Computed values

Calculations on a nearest-neighbor Te$_\text{P}$–Si$_\text{Ga}$ pair in zinc-blende gallium phosphide (space group F$\bar{4}$3m, #216) (charge +1, spin 1/2, about C3v symmetry, nucleus: P with 1 Si at 2.24 Å and 3 Ga at 2.37 to 2.39 Å, 2.24 Å from the atom with the most spin, mean of 3 alike) with DD-PBE0 on HSE06 geometries (remark: this charge is never the stable one; the isotropic part lacks core polarization) yield an A$_{iso}$(³¹P) of 202 MHz and an anisotropic part of the ³¹P hyperfine tensor, (A∥ − a$_{iso}$)/2 of 5.91 MHz.